Computed values

The metal with the most spin at an O vacancy (charge +1) in a-In-Zn-O (cation ratio In:Zn = 1:3) was studied in HSE06 on r2SCAN geometries (remark: not checked against measurements; a learned potential made the glass; this method's Ga and In couplings were 30 to 70% too small in two measured radicals; the isotropic part lacks core polarization; such forms are almost never the stable ones; most sites may ionize in a larger cell), where its isotropic ¹¹⁵In hyperfine coupling (mean over 6 sites where that is In) equals 3333 MHz, its Fermi-contact term of the ¹¹⁵In hyperfine interaction (lowest value among 6 sites where that atom is In) equals 2158 MHz, its isotropic ¹¹⁵In HFCC (maximum over 6 sites with In as that atom) equals 4388 MHz and its scatter (1σ) of the isotropic ¹¹⁵In hyperfine coupling (over 6 sites where that is In) equals 791 MHz.
An In atom (neighbours O at 2.08, 2.09, 2.10, 2.18 and 2.31 Å; nearest metal Ga at 3.04 Å; 2.56 Å from the defect) at an O vacancy (charge +1; the missing O was bonded to 1 In, 1 Ga and 1 Zn; nearest metals Zn at 1.7 Å, Ga at 1.9 Å, In at 2.6 Å, Ga at 3.0 Å and Ga at 3.0 Å) in amorphous phase of In-Ga-Zn-O with 1:3:2 cation stoichiometry was studied in HSE06 on r2SCAN geometries (remark: not checked against measurements; a learned potential made the glass; this method's Ga and In couplings were 30 to 70% too small in two measured radicals; the isotropic part lacks core polarization; this form is never the stable one in HSE06), where its Fermi contact term for ¹¹⁵In equals 54.1 MHz, its ¹¹⁵In hyperfine coupling tensor principal component (smallest in magnitude) equals 52.5 MHz, its intermediate-magnitude principal value of the ¹¹⁵In hyperfine tensor equals 53.0 MHz and its largest-magnitude eigenvalue of the In-115 hyperfine matrix equals 56.9 MHz.
Within DFT (r2SCAN), an In atom (neighbours O at 2.16, 2.21, 2.30, 2.30 and 2.46 Å; nearest metal Zn at 3.11 Å; 2.21 Å from the defect) with the most spin in its sphere at an O vacancy (charge +1; the missing O was bonded to 1 In and 2 Zn; nearest metals Zn at 2.1 Å, Zn at 2.2 Å, In at 2.2 Å, Zn at 3.5 Å and In at 5.0 Å) in low-density a-InGaZnO4 model with ρ = 5.24 g·cm⁻³ (remark: not checked against measurements; a learned potential made the glass; this method's Ga and In couplings were 30 to 70% too small in two measured radicals; the isotropic part lacks core polarization; this form is never the stable one in HSE06) is found to have a Fermi contact term for ¹¹⁵In of 3881 MHz, a ¹¹⁵In hyperfine coupling tensor principal component (smallest in magnitude) of 3818 MHz, an intermediate-magnitude principal value of the ¹¹⁵In hyperfine tensor of 3823 MHz and a largest-magnitude eigenvalue of the In-115 hyperfine matrix of 4001 MHz.
An In atom (neighbours O at 2.06, 2.12, 2.15, 2.20 and 2.23 Å; nearest metal Ga at 2.99 Å; 4.3 Å from the defect) at an O vacancy (charge +1; the missing O was bonded to 2 In, 1 Ga and 1 Zn; nearest metals Zn at 2.1 Å, In at 2.2 Å, In at 2.3 Å, Ga at 2.5 Å and In at 3.3 Å) in amorphous phase of In-Ga-Zn-O with 1:2:1 cation stoichiometry was studied in LAK on r2SCAN geometries (remark: not checked against measurements; a learned potential made the glass; the isotropic part lacks core polarization; this form is never the stable one in HSE06), where its Fermi contact term for ¹¹⁵In equals 139 MHz, its ¹¹⁵In hyperfine coupling tensor principal component (smallest in magnitude) equals 137 MHz, its intermediate-magnitude principal value of the ¹¹⁵In hyperfine tensor equals 138 MHz and its largest-magnitude eigenvalue of the In-115 hyperfine matrix equals 142 MHz.
Within DFT (r2SCAN), an In atom (neighbours O at 2.02, 2.05, 2.14, 2.25, 2.43 and 2.46 Å; nearest metal Ga at 3.09 Å; 3.33 Å from the defect) at interstitial H (charge 0; as H on metal; nearest metals Zn at 1.7 Å, Zn at 1.9 Å, Zn at 2.7 Å, In at 3.0 Å and Zn at 3.1 Å) in amorphous In-Ga-Zn oxide (In:Ga:Zn = 3:1:2) (remark: a learned potential made the glass; the structure isn't a minimum in HSE06; this method's Ga and In couplings were 30 to 70% too small in two measured radicals; the isotropic part lacks core polarization; this form is never the stable one in HSE06) is found to have a Fermi contact term for ¹¹⁵In of -18.3 MHz, a ¹¹⁵In hyperfine coupling tensor principal component (smallest in magnitude) of -17.6 MHz, an intermediate-magnitude principal value of the ¹¹⁵In hyperfine tensor of -18.6 MHz and a largest-magnitude eigenvalue of the In-115 hyperfine matrix of -18.7 MHz.
An In atom (neighbours O at 2.10, 2.12, 2.17, 2.23, 2.26 and 2.35 Å; nearest metal In at 3.21 Å; 3.12 Å from the defect) at interstitial H (charge 0; as H on metal; nearest metals Zn at 1.8 Å, Zn at 1.9 Å, Zn at 2.6 Å, Ga at 2.6 Å and Zn at 3.0 Å) in amorphous In-Ga-Zn oxide (In:Ga:Zn = 2:1:3) was studied in HSE06 on r2SCAN geometries (remark: a learned potential made the glass; the structure isn't a minimum in HSE06; this method's Ga and In couplings were 30 to 70% too small in two measured radicals; the isotropic part lacks core polarization; this form is never the stable one in HSE06), where its Fermi contact term for ¹¹⁵In equals -23.4 MHz, its ¹¹⁵In hyperfine coupling tensor principal component (smallest in magnitude) equals -22.6 MHz, its intermediate-magnitude principal value of the ¹¹⁵In hyperfine tensor equals -23.3 MHz and its largest-magnitude eigenvalue of the In-115 hyperfine matrix equals -24.1 MHz.
Within HSE06 on r2SCAN geometries, an In atom (neighbours O at 2.10, 2.13, 2.18, 2.18 and 2.21 Å; nearest metal Ga at 3.00 Å; 2.24 Å from the defect) at an O vacancy (charge +1; the missing O was bonded to 4 In; nearest metals In at 2.1 Å, In at 2.2 Å, In at 2.6 Å, In at 2.6 Å and In at 3.7 Å) in amorphous phase of In-Ga-Zn-O with 3:1:1 cation stoichiometry (remark: not checked against measurements; a learned potential made the glass; it may ionize in a larger cell; this method's Ga and In couplings were 30 to 70% too small in two measured radicals; the isotropic part lacks core polarization; this form is never the stable one in HSE06) is found to have a Fermi contact term for ¹¹⁵In of 894 MHz, a ¹¹⁵In hyperfine coupling tensor principal component (smallest in magnitude) of 867 MHz, an intermediate-magnitude principal value of the ¹¹⁵In hyperfine tensor of 868 MHz and a largest-magnitude eigenvalue of the In-115 hyperfine matrix of 947 MHz.
An In atom (neighbours O at 2.03, 2.05, 2.13 and 2.17 Å; nearest metal Ga at 3.29 Å; 4.56 Å from the defect) at an O vacancy holding two H (charge +1; as H2; the missing O was bonded to 3 Ga; nearest metals Ga at 1.8 Å, Ga at 2.2 Å, Ga at 2.3 Å, Ga at 3.3 Å and In at 3.4 Å) in a-In-Ga-O (cation ratio In:Ga = 1:1) was studied in DFT (r2SCAN) (remark: not checked against measurements; a learned potential made the glass; it may ionize in a larger cell; this method's Ga and In couplings were 30 to 70% too small in two measured radicals; the isotropic part lacks core polarization; this form is never the stable one in HSE06), where its Fermi contact term for ¹¹⁵In equals 83.4 MHz, its ¹¹⁵In hyperfine coupling tensor principal component (smallest in magnitude) equals 82.8 MHz, its intermediate-magnitude principal value of the ¹¹⁵In hyperfine tensor equals 82.9 MHz and its largest-magnitude eigenvalue of the In-115 hyperfine matrix equals 84.5 MHz.
Within LAK on r2SCAN geometries, an In atom (neighbours O at 2.07, 2.12, 2.14, 2.16 and 2.26 Å; nearest metal Zn at 2.99 Å; 2.5 Å from the defect) at an O vacancy holding two H (charge +1; as two H on metals; the missing O was bonded to 2 In and 2 Zn; nearest metals Zn at 2.0 Å, In at 2.0 Å, Zn at 2.2 Å, In at 2.9 Å and Ga at 3.0 Å) in amorphous phase of In-Ga-Zn-O with 1:1:4 cation stoichiometry (remark: a learned potential made the glass; the structure isn't a minimum in HSE06; the isotropic part lacks core polarization; this form is never the stable one in HSE06) is found to have a Fermi contact term for ¹¹⁵In of -83.9 MHz, a ¹¹⁵In hyperfine coupling tensor principal component (smallest in magnitude) of -81.0 MHz, an intermediate-magnitude principal value of the ¹¹⁵In hyperfine tensor of -83.8 MHz and a largest-magnitude eigenvalue of the In-115 hyperfine matrix of -86.8 MHz.
Within HSE06 on r2SCAN geometries, an In atom (neighbours O at 2.10, 2.12, 2.13, 2.16, 2.23 and 2.42 Å; nearest metal In at 3.08 Å; 6.12 Å from the defect) at an O vacancy (charge +1; the missing O was bonded to 1 In and 2 Ga; nearest metals Ga at 1.7 Å, In at 1.9 Å, Ga at 2.3 Å, In at 2.7 Å and Ga at 3.5 Å) in a-In-Ga-O (cation ratio In:Ga = 1:2) (remark: not checked against measurements; a learned potential made the glass; this method's Ga and In couplings were 30 to 70% too small in two measured radicals; the isotropic part lacks core polarization; this form is never the stable one in HSE06) is found to have a Fermi contact term for ¹¹⁵In of 74.8 MHz, a ¹¹⁵In hyperfine coupling tensor principal component (smallest in magnitude) of 73.4 MHz, an intermediate-magnitude principal value of the ¹¹⁵In hyperfine tensor of 73.4 MHz and a largest-magnitude eigenvalue of the In-115 hyperfine matrix of 77.7 MHz.
An In atom (neighbours O at 2.11, 2.13, 2.13, 2.19, 2.19 and 2.52 Å; nearest metal Zn at 3.09 Å; 3.36 Å from the defect) at interstitial H (charge 0; as H on metal; nearest metals Zn at 1.7 Å, In at 2.4 Å, Zn at 2.8 Å, In at 2.9 Å and Zn at 3.1 Å) in a-In-Zn-O (cation ratio In:Zn = 1:2) was studied in LAK on r2SCAN geometries (remark: a learned potential made the glass; the structure isn't a minimum in HSE06; the isotropic part lacks core polarization; this form is never the stable one in HSE06), where its Fermi contact term for ¹¹⁵In equals -42.3 MHz, its ¹¹⁵In hyperfine coupling tensor principal component (smallest in magnitude) equals -41.2 MHz, its intermediate-magnitude principal value of the ¹¹⁵In hyperfine tensor equals -41.9 MHz and its largest-magnitude eigenvalue of the In-115 hyperfine matrix equals -43.9 MHz.
An In atom (neighbours O at 2.11, 2.12, 2.17, 2.20 and 2.21 Å; nearest metal Ga at 3.10 Å; 4.76 Å from the defect) at an O vacancy holding one H (charge 0; as H on metal; the missing O was bonded to 1 In, 1 Ga and 1 Zn; nearest metals Zn at 2.0 Å, Ga at 2.2 Å, In at 2.2 Å, Ga at 3.0 Å and Zn at 3.5 Å) in amorphous phase of In-Ga-Zn-O with 2:1:1 cation stoichiometry was studied in DFT (r2SCAN) (remark: not checked against measurements; a learned potential made the glass; the structure isn't a minimum in HSE06; it may ionize in a larger cell; this method's Ga and In couplings were 30 to 70% too small in two measured radicals; the isotropic part lacks core polarization; this form is never the stable one in HSE06), where its Fermi contact term for ¹¹⁵In equals 137 MHz, its ¹¹⁵In hyperfine coupling tensor principal component (smallest in magnitude) equals 125 MHz, its intermediate-magnitude principal value of the ¹¹⁵In hyperfine tensor equals 126 MHz and its largest-magnitude eigenvalue of the In-115 hyperfine matrix equals 158 MHz.
Within HSE06 on r2SCAN geometries, an In atom (neighbours O at 2.01, 2.07, 2.08 and 2.09 Å; nearest metal Zn at 3.07 Å; 2.09 Å from the defect) at an O vacancy (charge +1; the missing O was bonded to 2 In and 1 Zn; nearest metals In at 2.0 Å, In at 2.1 Å, Zn at 2.3 Å, Zn at 2.9 Å and Ga at 3.6 Å) in amorphous phase of In-Ga-Zn-O with 2:1:2 cation stoichiometry (remark: not checked against measurements; a learned potential made the glass; it may ionize in a larger cell; this method's Ga and In couplings were 30 to 70% too small in two measured radicals; the isotropic part lacks core polarization; this form is never the stable one in HSE06) is found to have a Fermi contact term for ¹¹⁵In of 722 MHz, a ¹¹⁵In hyperfine coupling tensor principal component (smallest in magnitude) of 691 MHz, an intermediate-magnitude principal value of the ¹¹⁵In hyperfine tensor of 695 MHz and a largest-magnitude eigenvalue of the In-115 hyperfine matrix of 780 MHz.
An In atom (neighbours O at 2.04, 2.08, 2.09 and 2.09 Å; H at 2.21 Å; nearest metal Zn at 3.12 Å; 2.21 Å from the defect) at interstitial H (charge 0; as H on metal; nearest metals Zn at 2.0 Å, In at 2.2 Å, Zn at 2.6 Å, In at 2.8 Å and In at 3.1 Å) in amorphous phase of In-Ga-Zn-O with 4:1:1 cation stoichiometry was studied in LAK on r2SCAN geometries (remark: a learned potential made the glass; the structure isn't a minimum in HSE06; the isotropic part lacks core polarization; this form is never the stable one in HSE06), where its Fermi contact term for ¹¹⁵In equals -281 MHz, its ¹¹⁵In hyperfine coupling tensor principal component (smallest in magnitude) equals -259 MHz, its intermediate-magnitude principal value of the ¹¹⁵In hyperfine tensor equals -289 MHz and its largest-magnitude eigenvalue of the In-115 hyperfine matrix equals -294 MHz.
An In atom (neighbours O at 2.12, 2.13, 2.17, 2.27 and 2.34 Å; nearest metal Ga at 3.02 Å; 2.17 Å from the defect) with the most spin in its sphere at an O vacancy (charge +1; the missing O was bonded to 2 In and 2 Zn; nearest metals Zn at 1.8 Å, In at 2.2 Å, In at 2.5 Å, Zn at 2.6 Å and Ga at 3.3 Å) in amorphous phase of In-Ga-Zn-O with 1:1:2 cation stoichiometry was studied in HSE06 on r2SCAN geometries (remark: not checked against measurements; a learned potential made the glass; this method's Ga and In couplings were 30 to 70% too small in two measured radicals; the isotropic part lacks core polarization; this form is never the stable one in HSE06), where its Fermi contact term for ¹¹⁵In equals 1399 MHz, its ¹¹⁵In hyperfine coupling tensor principal component (smallest in magnitude) equals 1345 MHz, its intermediate-magnitude principal value of the ¹¹⁵In hyperfine tensor equals 1346 MHz and its largest-magnitude eigenvalue of the In-115 hyperfine matrix equals 1507 MHz.
Within HSE06 on r2SCAN geometries, an In atom (neighbours O at 2.09, 2.09, 2.12, 2.20 and 2.47 Å; nearest metal Ga at 3.07 Å; 2.7 Å from the defect) at an O vacancy (charge +1; the missing O was bonded to 3 In and 1 Ga; nearest metals In at 1.6 Å, Ga at 2.0 Å, In at 2.5 Å, In at 2.7 Å and Zn at 3.3 Å) in amorphous phase of In-Ga-Zn-O with 3:2:1 cation stoichiometry (remark: not checked against measurements; a learned potential made the glass; it may ionize in a larger cell; this method's Ga and In couplings were 30 to 70% too small in two measured radicals; the isotropic part lacks core polarization; this form is never the stable one in HSE06) is found to have a Fermi contact term for ¹¹⁵In of 237 MHz, a ¹¹⁵In hyperfine coupling tensor principal component (smallest in magnitude) of 236 MHz, an intermediate-magnitude principal value of the ¹¹⁵In hyperfine tensor of 236 MHz and a largest-magnitude eigenvalue of the In-115 hyperfine matrix of 240 MHz.
An In atom (neighbours O at 2.09, 2.11, 2.13 and 2.36 Å; nearest metal Ga at 3.09 Å; 1.88 Å from the defect) at an O vacancy (charge +1; the missing O was bonded to 1 In and 2 Ga; nearest metals Ga at 1.8 Å, In at 1.9 Å, Ga at 2.8 Å, Ga at 3.2 Å and Ga at 3.6 Å) in amorphous phase of In-Ga-Zn-O with 2:3:1 cation stoichiometry was studied in LAK on r2SCAN geometries (remark: not checked against measurements; a learned potential made the glass; the isotropic part lacks core polarization; this form is never the stable one in HSE06), where its Fermi contact term for ¹¹⁵In equals 1817 MHz, its ¹¹⁵In hyperfine coupling tensor principal component (smallest in magnitude) equals 1748 MHz, its intermediate-magnitude principal value of the ¹¹⁵In hyperfine tensor equals 1752 MHz and its largest-magnitude eigenvalue of the In-115 hyperfine matrix equals 1950 MHz.
Within HSE06 on r2SCAN geometries, an In atom (neighbours O at 2.01, 2.08, 2.10, 2.10 and 2.24 Å; nearest metal Ga at 3.00 Å; 3.69 Å from the defect) at an O vacancy (charge +1; the missing O was bonded to 2 Ga; nearest metals Ga at 1.9 Å, Ga at 2.4 Å, Zn at 2.7 Å, Ga at 2.9 Å and Zn at 3.0 Å) in amorphous In-Ga-Zn oxide (In:Ga:Zn = 1:4:1) (remark: not checked against measurements; a learned potential made the glass; this method's Ga and In couplings were 30 to 70% too small in two measured radicals; the isotropic part lacks core polarization; this form is never the stable one in HSE06) is found to have a Fermi contact term for ¹¹⁵In of 60.6 MHz, a ¹¹⁵In hyperfine coupling tensor principal component (smallest in magnitude) of 59.7 MHz, an intermediate-magnitude principal value of the ¹¹⁵In hyperfine tensor of 60.0 MHz and a largest-magnitude eigenvalue of the In-115 hyperfine matrix of 62.0 MHz.
Within DFT (r2SCAN), an In atom (neighbours O at 2.05, 2.09, 2.15, 2.22 and 2.23 Å; nearest metal In at 3.13 Å; 3.96 Å from the defect) at an O vacancy (charge +1; the missing O was bonded to 2 In and 1 Zn; nearest metals In at 1.6 Å, Zn at 2.1 Å, In at 2.5 Å, In at 2.6 Å and Zn at 2.7 Å) in a-In-Zn-O (cation ratio In:Zn = 5:1) (remark: not checked against measurements; a learned potential made the glass; it may ionize in a larger cell; this method's Ga and In couplings were 30 to 70% too small in two measured radicals; the isotropic part lacks core polarization; this form is never the stable one in HSE06) is found to have a Fermi contact term for ¹¹⁵In of 101 MHz, a ¹¹⁵In hyperfine coupling tensor principal component (smallest in magnitude) of 98.0 MHz, an intermediate-magnitude principal value of the ¹¹⁵In hyperfine tensor of 99.0 MHz and a largest-magnitude eigenvalue of the In-115 hyperfine matrix of 106 MHz.
An In atom (neighbours O at 2.13, 2.13, 2.17, 2.21, 2.23 and 2.45 Å; nearest metal In at 3.13 Å; 2.57 Å from the defect) at interstitial H (charge 0; as H on metal; nearest metals Zn at 1.8 Å, Zn at 1.9 Å, Zn at 2.4 Å, In at 2.6 Å and In at 2.9 Å) in amorphous In-Zn oxide (In:Zn = 2:1) was studied in LAK on r2SCAN geometries (remark: a learned potential made the glass; the structure isn't a minimum in HSE06; the isotropic part lacks core polarization; this form is never the stable one in HSE06), where its Fermi contact term for ¹¹⁵In equals -45.8 MHz, its ¹¹⁵In hyperfine coupling tensor principal component (smallest in magnitude) equals -43.0 MHz, its intermediate-magnitude principal value of the ¹¹⁵In hyperfine tensor equals -46.1 MHz and its largest-magnitude eigenvalue of the In-115 hyperfine matrix equals -48.3 MHz.
Within DFT (r2SCAN), an In atom (neighbours O at 2.16, 2.22, 2.22, 2.25, 2.26 and 2.28 Å; nearest metal Zn at 2.89 Å; 4.84 Å from the defect) at an O vacancy (charge +1; the missing O was bonded to 1 In and 2 Zn; nearest metals Zn at 1.7 Å, Zn at 2.0 Å, In at 2.4 Å, In at 3.4 Å and Zn at 3.6 Å) in a-In-Zn-O (cation ratio In:Zn = 1:1) (remark: not checked against measurements; a learned potential made the glass; the structure isn't a minimum in HSE06; it may ionize in a larger cell; this method's Ga and In couplings were 30 to 70% too small in two measured radicals; the isotropic part lacks core polarization; this form is never the stable one in HSE06) is found to have a Fermi contact term for ¹¹⁵In of 124 MHz, a ¹¹⁵In hyperfine coupling tensor principal component (smallest in magnitude) of 123 MHz, an intermediate-magnitude principal value of the ¹¹⁵In hyperfine tensor of 124 MHz and a largest-magnitude eigenvalue of the In-115 hyperfine matrix of 126 MHz.
An In atom (neighbours O at 2.09, 2.10, 2.12, 2.15 and 2.28 Å; nearest metal Zn at 3.01 Å; 4.16 Å from the defect) at interstitial H (charge 0; as H on metal; nearest metals Zn at 1.8 Å, Zn at 1.9 Å, In at 2.1 Å, Zn at 2.1 Å and In at 3.2 Å) in amorphous phase of In-Ga-Zn-O with 5:1:6 cation stoichiometry was studied in DFT (r2SCAN) (remark: a learned potential made the glass; the structure isn't a minimum in HSE06; this method's Ga and In couplings were 30 to 70% too small in two measured radicals; the isotropic part lacks core polarization; this form is never the stable one in HSE06), where its Fermi contact term for ¹¹⁵In equals -50.6 MHz, its ¹¹⁵In hyperfine coupling tensor principal component (smallest in magnitude) equals -43.0 MHz, its intermediate-magnitude principal value of the ¹¹⁵In hyperfine tensor equals -53.3 MHz and its largest-magnitude eigenvalue of the In-115 hyperfine matrix equals -55.4 MHz.
Within DFT (r2SCAN), an In atom (neighbours O at 2.08, 2.10, 2.11 and 2.13 Å; nearest metal Zn at 3.02 Å; 4.91 Å from the defect) at an O vacancy (charge +1; the missing O was bonded to 2 In and 2 Zn; nearest metals In at 1.9 Å, Zn at 2.2 Å, In at 2.3 Å, Zn at 2.6 Å and In at 3.4 Å) in amorphous phase of In-Ga-Zn-O with 4:2:3 cation stoichiometry (remark: not checked against measurements; a learned potential made the glass; this method's Ga and In couplings were 30 to 70% too small in two measured radicals; the isotropic part lacks core polarization; this form is never the stable one in HSE06) is found to have a Fermi contact term for ¹¹⁵In of 39.2 MHz, a ¹¹⁵In hyperfine coupling tensor principal component (smallest in magnitude) of 38.3 MHz, an intermediate-magnitude principal value of the ¹¹⁵In hyperfine tensor of 38.4 MHz and a largest-magnitude eigenvalue of the In-115 hyperfine matrix of 41.1 MHz.